First-principles data

r2SCAN+rVV10//rev-vdW-DF2 gives the reaction N2O* → NO* + N* on Mo(110) precovered with 2.3 (EtCp) per nm² (1.75 nm² cell) (remark: the same calculation in rev-vdW-DF2 missed its lab check on clean surfaces' barriers; an adsorbed state may be short-lived; it may split as it lands) a transition-state energy relative to the adsorbed reactant of 0.60 eV.

rev-vdW-DF2 on r2SCAN+rVV10 geometries gives the reaction Si-H + NH3 → Si-NH2 + H2 of one molecule with one Si-H bond in hydrogenated amorphous silicon, with 10% H (modelled as H12Si108) (at one 1.51 Å bond picked for a low product, with the attacked Si bonded to 1 H and 3 Si, and the leaving H to 1 Si) (remark: not checked against measurements; a learned potential made the glass; some cells of the glass have a lower form) an insertion energy of the intact molecule from the gas phase to a site beside the bond in the empty glass of 0.05 eV.

r2SCAN+rVV10//rev-vdW-DF2 gives SiH₂I₂* → SiH₂I* + I* on Si-terminated RhSi(011) (MnP type, b < a < c) with 10.1 F nm⁻² preadsorbed (1.58 nm² cell) (remark: the same calculation in rev-vdW-DF2 missed its lab check on clean surfaces' barriers; the surface itself rearranges; the layer rearranges into a lower form than its reference; the layer has a lower arrangement that the search missed; the barrier may be too high, as the path starts above the reactants' lowest state; counts from the reactant's rearranged layer; the top may be too high, as its layer is in a higher form than the reactant's; may include a further rebuilding of the surface) a transition-state energy relative to the adsorbed reactant of 3.42 eV.

r2SCAN+rVV10//rev-vdW-DF2 predicts that the reaction MoF5* + Si* → MoF4* + SiF* on Si-terminated tetragonal MoSi2(112) precovered with 16.9 Si per nm² (1.24 nm² cell) (remark: the same calculation in rev-vdW-DF2 missed its lab check on clean surfaces' barriers; the surface itself rearranges; the layer rearranges into a lower form than its reference; an adsorbed state may be short-lived; a ligand has nearly left the adsorbed molecule; the layer has a lower arrangement that the search missed) has a transition-state energy relative to the separately adsorbed reactants of 0.45 eV.

transition-state theory with Eckart tunneling on PW6B95-D3(BJ)//ωB97X-D3(BJ) predicts that the gas-phase insertion NbH3Cp2 + SiF2 → NbH2(SiHF2)Cp2 (remark: the same calculation in ωB97M-V missed its lab check on rates; overstated, as the saddle lies below the reactants; may be far slower at low pressure) has a log10 k at 100 °C (high-pressure limit, k in cm³ molecule⁻¹ s⁻¹) of -12.1, a log10 k at 200 °C (high-pressure limit, k in cm³ molecule⁻¹ s⁻¹) of -12.7, a log10 k at 300 °C (high-pressure limit, k in cm³ molecule⁻¹ s⁻¹) of -13.1 and a log10 k at 400 °C (high-pressure limit, k in cm³ molecule⁻¹ s⁻¹) of -13.4.

HSE06 on r2SCAN geometries predicts that an O atom (bonded to 2 Ga and 1 Zn; 3.23 Å from the defect) at an O vacancy (charge 0; the missing O was bonded to 2 Ga and 1 Zn; nearest metals Zn at 1.5 Å, Ga at 1.6 Å, Ga at 2.5 Å, Zn at 3.0 Å and Ga at 3.3 Å) in amorphous oxide of Ga and Zn in the atomic ratio 1:1 (remark: such values missed their lab check; a learned potential made the glass) has a nuclear quadrupole coupling constant C_Q of ¹⁷O of 6.07 MHz.

ωB97M-V/SMD//B3LYP-D4 gives the first transition state (TS1) in the aqueous reaction of H2O with Ge(OH)₃-OGe(OH)₃ (GeO₂ model cluster, Ge-O bond cleavage) (4 further explicit waters, in pure water, associative path; at this point: Ge-O forms) a Wiberg bond index of the Ge–O bond to the leaving group of 0.73, a charge of the central Ge in Knizia's intrinsic atomic orbital scheme of 1.75 e, a charge of the departing O atom in the intrinsic atomic orbital basis of -0.94 e and a Wiberg index of the developing Ge···O bond of 0.16.

ωB97X-D3(BJ) gives the product complex of the gas-phase protolysis Pt(CH3)3Cp + CH3C(O)OH → Pt(CH3C(O)O)(CH3)2Cp + CH4 (singlet) a Pt–C separation for the bond that undergoes scission in the reaction of 4.01 Å, a MBO(Pt–C) for the bond broken during the reaction of 0.03, a H–O separation for the bond that undergoes scission in the reaction of 2.46 Å, a MBO(H–O) for the bond broken during the reaction of 0.00, a platinum–oxygen distance for the bond that the reaction forms of 2.03 Å and a Mayer bond order of the new Pt–O bond made by the reaction of 0.63.

PBE0-D3(BJ)//ωB97X-D3(BJ) predicts that the gas-phase dissociative ionization e⁻ + Ti(GeH3)(NMe2)3 → Ti(GeH3)(NMe2)2⁺ + NMe2 + 2 e⁻ (remark: not checked against measurements; a ground state's spin is unsure) has a thermodynamic threshold (T = 0 K) of 9.80 eV.

DFT-HSE06 predicts that a near-interface As dangling-bond trap with Al, Ga and In back bonds (one of each) for Al₂O₃ on As-terminated In₀.₅Ga₀.₅As(001) (1.0 Å into the In0.5Ga0.5As from interface 2, the lower As-terminated (001) face of In0.5Ga0.5As against Al2O3, total charge 0, reaction: As-H + HCl → As-Cl + H2) (remark: one path at one site in one model; an end point may not be fully relaxed; more than one step, with one saddle converged; not checked against measurements) has an energy at the top of the reaction barrier, taking the isolated uncharged passivated site plus HCl in vacuum as zero of 1.70 eV.

PBEsol on HSE06 geometries predicts that a Mn-for-Al substitution in wurtzite aluminum nitride (charge +1, spin 3/2, about Cs symmetry, nucleus: Al with 4 N at 1.87 to 1.94 Å, 3.05 Å from the atom with the most spin, mean of 2 alike) (remark: the isotropic part lacks core polarization) has an isotropic ²⁷Al HFCC of 4.50 MHz and a b(²⁷Al) = (A_∥ − A_iso)/2 of 0.84 MHz.

rev-vdW-DF2 predicts that Ru(CH₂C(CH)CH₂)(CO)₃ on Al/Ru-terminated RuAl(110) (remark: this method missed its lab check; a ligand is bound by another atom than usual) has a formation energy ΔE_f with respect to solid ruthenium and gaseous CH₄, H₂O and H₂ of 6.35 eV.

DFT-r2SCAN predicts that a defect pair of a substitutional Au dopant and a substitutional Bi dopant in diamond cubic silicon (space group Fd-3m, #227) (in its lowest form at each charge) (remark: the spin is unsure) has a relaxation volume in charge state 0 of 18.6 Å³, a biaxial strain coefficient of the defect formation energy ((001) plane, tensile positive), lowest value over all orientations, charge state 0 of -241 meV/%, a largest (most positive or least negative) strain derivative of the formation energy among defect orientations, (001) biaxial tension, q = 0 of -92 meV/%, a strain derivative of the defect formation energy for uniaxial stress along [110] (tensile strain positive), charge state 0, minimum over defect orientations of -145 meV/% and a maximum ∂E_form/∂ε over orientations, uniaxial tension along [110] with lateral relaxation, charge state 0 of 1 meV/%.

r2SCAN+rVV10//rev-vdW-DF2 gives the reaction AlH2(N(CH3)3)* → AlH2* + N(CH3)3* on Al/Cu-terminated θ-CuAl2(101) (remark: this method puts whole depositions too far uphill) an energy change of the surface reaction, each species adsorbed on its own of 0.10 eV.

DFT-HSE06 gives F on O's site next to Ga on Zr's site in monoclinic ZrO2 (space group P21/c) (charge +1, spin 1/2, on the O site with 3 Zr at a mean 2.09 Å, about C1 symmetry, nucleus: Ga with 5 O at 1.90 to 2.12 Å, part of the defect, 2.12 Å from the atom with the most spin) (remark: a lower, rearranged state exists; the isotropic part lacks core polarization) a gallium-69 hyperfine parameter along the principal axis of weakest coupling of -51.2 MHz, a middle principal value of A(⁶⁹Ga) by magnitude of -52.3 MHz and a gallium-69 hyperfine parameter along the principal axis of strongest coupling of -54.2 MHz.

RPBE ΔSCF on r2SCAN+rVV10 geometries gives a C atom (bonded to 3 H and N; one of 6 alike) of intact adsorbed SiMe(NMe2)3 on clean Cu(111) (coverage 1.14 per nm²) (remark: not checked against measurements; the hole is probably overscreened in this small cell) a core-level C 1s binding-energy shift (relative to C bonded to 3 H and N in gaseous SiMe(NMe2)3, after adding the adsorbate-free surface's work function) of -0.52 eV.

LAK on r2SCAN geometries gives a Ga atom (bonded to 5 O; 3.68 Å from the defect) at an O vacancy holding two H (charge 0; as two H on metals; the missing O was bonded to 3 Ga; nearest metals Ga at 1.8 Å, Ga at 1.9 Å, Ga at 2.0 Å, Ga at 2.8 Å and Ga at 3.2 Å) in amorphous Ga₂O₃ (a-Ga₂O₃) (remark: such values missed their lab check; a learned potential made the glass) a ⁷¹Ga quadrupolar coupling constant C_Q of 20.7 MHz.

r2SCAN+rVV10 gives the reaction O-Mn(C5H5)* + H2O + H2O → O-Mn(OH)* + CpH + H2O (co-reactant's ligand exchange; following O-H* + MnCp2 → O-Mn(C5H5)* + CpH; the grafted Mn is bonded to one O and one OH of the surface) on α-cristobalite SiO2(101) with 4.9 single silanols per nm² (1.63 nm² cell) (remark: the reference surface isn't in its lowest form; the reference surface relaxed to a lower form) a length of the longest of 5 scissile Mn–C bonds in the TS geometry of 3.30 Å and a lower bound on the size of the imaginary frequency along the reaction coordinate at the TS of 1087 cm-1.

DFT-HSE06 predicts that a Zr atom (bonded to 6 O at 1.99 to 2.26 Å; 2.1 Å from the defect's centre; 4.1 Å into the orthorhombic Hf0.5Zr0.5O2 from the interface) at an O vacancy (charge 0; 5.9 Å into the orthorhombic Hf0.5Zr0.5O2 from the interface) in a stack of o-Hf₀.₅Zr₀.₅O₂(100) on a-SiO₂ (remark: one small model of the interface; the alloy is an ordered stand-in) has a net charge on Zr from ground-state IAO population analysis of 1.37 e.

DFT-HSE06 gives a defect pair of a Ca-for-Hf substitution and a Ta-for-Hf substitution in monoclinic hafnium oxide (charge -2, spin 1/2, about C1 symmetry, nucleus: O with 1 Hf at 1.98 Å, 1 Ta at 1.99 Å and 1 Ca at 2.33 Å, 1.99 Å from the atom with the most spin) a ¹⁷O isotropic hyperfine coupling constant of 5.54 MHz, an axial component of the ¹⁷O hyperfine tensor, (A∥ − A_iso)/2 of -3.75 MHz, a Voronoi spin population of the atom of 0.041 electrons, a PAW-sphere s spin population of the atom of -0.001 electrons and a N_p↑ − N_p↓ in the atom's PAW sphere of 0.002 electrons.

LAK on r2SCAN geometries gives a Zn atom (bonded to 4 O; 2.49 Å from the defect) at an O vacancy holding two H (charge +2; as one H on metal and a hydroxyl; the missing O was bonded to 2 In and 2 Zn; nearest metals In at 1.9 Å, Zn at 2.1 Å, Zn at 2.2 Å, Ga at 3.1 Å and In at 3.2 Å) in amorphous oxide with a metal composition of In:Ga:Zn = 1:1:4 (remark: such values missed their lab check; a learned potential made the glass) a C_Q (e²qQ/h) of ⁶⁷Zn of 19.3 MHz.

LAK on r2SCAN geometries gives an O atom (bonded to 2 Ga and 1 Zn; 3.49 Å from the defect) at interstitial H (charge -1; as a hydroxyl; nearest metals Zn at 2.3 Å, Zn at 2.4 Å, Ga at 2.6 Å, Zn at 2.8 Å and Ga at 3.1 Å) in amorphous In-Ga-Zn oxide (In:Ga:Zn = 1:2:1) (remark: such values missed their lab check; a learned potential made the glass; metals trap two of the electrons, and in HSE06 such forms are almost never as stable as charge +1) a nuclear quadrupole coupling constant C_Q of ¹⁷O of 3.74 MHz.

ωB97X-D3(BJ) predicts that the transition state of the gas-phase ligand exchange AlH2(C2H5) + SiH4 → AlH3 + SiH3CH2CH3 (singlet path) has a length of the developing silicon–carbon bond of 2.26 Å and a MBO(Si···C) for the bond being formed of 0.52.

r2SCAN+rVV10 gives a C atom (in C2H5; bonded to 3 H and C; one of 2 alike) of reacted GaEt3 (split into C2H5Ga (on Pt) and 2 × C2H5 (on Pt)) on clean Pt(111) (coverage 0.94 per nm²) (remark: other products may be lower) a shortest C-H bond distance of 1.09 Å, a longest C–H bond length of 1.10 Å, a length of the C–C bond of 1.51 Å and a height relative to the topmost heavy atom of the surface before adsorption of 2.9 Å.